{"compound": "rhombohedral Li4OsH6", "space_group": "R-3c", "system": "neutral osmium-site vacancy (VOs), 44-atom cell, from the pure elements", "method": "GGA-PBEsol", "ΔEf [eV]": 5.6}
{"compound": "orthorhombic NbWV2S8", "space_group": "Imm2", "method": "r²SCAN", "density of electronic states g(E) within roughly 0.4 eV on either side of the Fermi level [states/eV per atom]": 0.325, "spin polarisation of the electronic states near the Fermi level [%]": -8.70, "largest atomic spin magnetic moment [μB]": 0.991}
{"compound": "In3As2Sb", "space_group": "Cmc21", "system": "(110) surface, 8.6 Å film", "method": "MACE-MPA-0 (machine-learned potential)", "surface energy γ [J m⁻²]": 0.4}
{"compound": "orthorhombic CsBiNb2O7", "space_group": "Pmc2_1", "system": "substitutional phosphorus on the oxygen site (PO) (site 4 of 4), 1 in 28", "method": "TASK", "M_tot per cell [μB]": 1.006, "largest atomic spin magnetic moment [μB]": 0.344}
{"compound": "orthorhombic In4GaAs4Sb", "space_group": "Imm2", "method": "GGA-PBEsol", "calculated HOMO-LUMO energy gap ΔEHL [eV]": 0.000}
{"compound": "Zn2Ge2P3As", "space_group": "C2", "method": "HSE12", "electron band mass [m_e]": 0.36}
{"compound": "Pd2Au2Bi", "system": "(100) film, about 14 Å thick (on the ordered crystal's own axes), with Pt for the outermost Au", "method": "r²SCAN", "remark": "doubtful: the cells may differ in a second way, such as a distortion that only some of them made, so their differences needn't come from the stated change", "work function [eV]": 4.4}
{"compound": "tetragonal Sc2CuSe4", "space_group": "I4_1/amd", "system": "substitutional chlorine on the selenium site (ClSe), 1 in 16", "method": "PET-MAD-S 1.6 (machine-learned potential)", "substitution energy E_sub [eV]": -1.8}
{"compound": "monoclinic MnCoPt2Ni2", "space_group": "P2/m", "method": "HSE", "magnetic moment per atom [μ_B/atom]": 1.5}
{"compound": "trigonal Zr3W3Al2C4", "space_group": "P3m1", "system": "substitutional niobium on the zirconium site (NbZr) (site 2 of 3), 1 in 12", "method": "GGA-PBEsol", "density of electronic states g(E) within roughly 0.4 eV on either side of the Fermi level [states/eV per atom]": 0.412}
{"compound": "tetragonal MgAg2Cu", "space_group": "I-4m2", "system": "neutral magnesium-site vacancy (VMg), 36-atom cell", "method": "r²SCAN", "density of electronic states g(E) within roughly 0.4 eV on either side of the Fermi level [states/eV per atom]": 0.287}
{"compound": "tetragonal KNa2VO4", "space_group": "I-42m", "system": "substitutional barium on the sodium site (Ba(Na)), 1 in 8", "method": "r²SCAN+D3(BJ)-ATM", "substitution energy E_sub [eV]": 0.0}
{"compound": "ZrSnS4", "system": "substitutional bismuth on the tin site (BiSn) in a sheet, 1 in 6", "method": "r²SCAN+D3(BJ)+SOC", "remark": "doubtful: it includes the strain energy of another functional's geometry", "substitution energy E_sub [eV]": 1.5}
{"compound": "Co2Pt", "system": "(001) film, about 11 Å thick, with Rh for the outermost Co", "method": "GGA-PBEsol", "largest atomic spin magnetic moment [μB]": 1.858}
{"compound": "rhombohedral Li2PbGeCl6", "space_group": "R3", "system": "substitutional zinc on the lithium site (ZnLi) (site 1 of 2), 1 in 6", "method": "LDA+U", "M_tot per cell [μB]": 1, "largest atomic spin magnetic moment [μB]": 0.466}
{"compound": "orthorhombic silicon dioxide", "space_group": "Pnnm", "system": "substitutional nitrogen on the oxygen site (NO) (site 1 of 3), 3.12% N", "method": "TASK", "calculated widest band gap in the vicinity of the Fermi level [eV]": 5.501, "calculated HOMO-LUMO energy gap ΔEHL [eV]": 1.987, "experiment": "undoped SiO2 (amorphous, fused silica): band gap = 9.0 eV (298 K)"}
{"compound": "PbSnSe2", "space_group": "P2/m", "system": "P substituting for Se (site 4 of 4), 1 in 16", "method": "r²SCAN", "calculated HOMO-LUMO energy gap ΔEHL [eV]": 0.000}
{"compound": "cubic ordered Ba0.5Sr0.5Al2", "space_group": "F-43m", "system": "substitutional potassium on the strontium site (KSr), 1 in 4", "method": "HSE", "density of electronic states g(E) within roughly 0.4 eV on either side of the Fermi level [states/eV per atom]": 0.451}
{"compound": "hexagonal Y3InO", "space_group": "P6_3/mmc", "method": "MACE-MPA-0 (machine-learned potential)", "Voigt–Reuss–Hill shear modulus [GPa]": 40.52, "Young's modulus (Voigt–Reuss–Hill average) [GPa]": 99.94, "C11 [GPa]": 124.0, "C12 [GPa]": 38.01, "C13 [GPa]": 28.39, "C33 [GPa]": 124.5}
{"compound": "perovskite zinc metagermanate", "space_group": "Pnma", "system": "substitutional arsenic on the zinc site (AsZn), 1 in 8", "method": "r²SCAN", "a [Å]": 5.169, "lattice parameter b [Å]": 7.367, "cell length c [Å]": 5.026, "average distance from the dopant site to its 4 nearest neighbors [Å]": 2.069, "relative change in mean atomic volume [%]": 3.289}
{"compound": "cubic Ni3Pb", "space_group": "Pm-3m", "method": "HSE", "calculated electronic band gap [eV]": 0.0}
{"compound": "Ga5AlP3Sb3", "space_group": "Pmm2", "method": "r²SCAN", "a [Å]": 4.101, "lattice parameter b [Å]": 4.105, "cell length c [Å]": 17.36}
{"compound": "ZrIrCu", "space_group": "Cmcm", "system": "(100) surface, 8.4 Å film", "method": "HSE", "work function [eV]": 4.3}
{"compound": "hexagonal TiTaMo2Co12", "space_group": "P-6m2", "system": "neutral tantalum-on-molybdenum antisite (TaMo), 48-atom cell, from the pure elements", "method": "optB86b-vdW", "remark": "doubtful: it includes the strain energy of another functional's geometry", "ΔEf [eV]": -0.6}
{"compound": "tetragonal Sr3Hf3HO8", "space_group": "I4", "system": "far pair", "method": "r²SCAN+rVV10", "remark": "doubtful: the cell's symmetry or starting geometry may have kept it from a lower structure", "pairwise interaction energy ΔE_int (positive = repulsive) [eV]": -0.286}
{"compound": "(010)-oriented orthorhombic LaO2 surface", "space_group": "Amm2", "system": "3.7 Å film", "method": "LDA", "remark": "doubtful: it includes the strain energy of another functional's geometry", "surface energy γ [J m⁻²]": 1.0}
{"compound": "monoclinic BaAu2Al3", "space_group": "C2/m", "method": "GGA-PBEsol", "density of electronic states g(E) within roughly 0.4 eV on either side of the Fermi level [states/eV per atom]": 0.430}
{"compound": "trigonal Pb3Sn3SSe5", "space_group": "P3m1", "system": "neutral sulfur self-interstitial (S(i)), 36-atom cell", "method": "r²SCAN", "maximum host-atom displacement [Å]": 0.992}
{"compound": "(010)-oriented orthorhombic BaRu2Ge2 surface", "space_group": "Fddd", "system": "10.5 Å film", "method": "HSE", "remark": "doubtful: it includes the strain energy of another functional's geometry", "surface energy γ [J m⁻²]": 1.6}
{"compound": "monoclinic RuPS", "space_group": "P2_1/c", "method": "HISS+SOC", "calculated electronic band gap [eV]": 1.6}
{"compound": "Co2NiCu", "space_group": "P3m1", "system": "(11-20) surface, 7.4 Å film", "method": "GGA-PBEsol", "magnetic moment per atom [μ_B/atom]": 1.0}
{"compound": "(110)-oriented cubic Y2CuGa surface", "space_group": "Fm-3m", "system": "12.3 Å film", "method": "r²SCAN+SOC", "work function [eV]": 3.6}